the gas-phase dissociative electron attachment e⁻ + Se(NHMe)(NEtMe) → Se(NHMe)⁻ + NEtMe was studied in B2GP-PLYP-D3(BJ)//ωB97X-D3(BJ) (remark: not checked against measurements), where its reaction threshold energy from thermochemistry at 0 K equals 0.53 eV.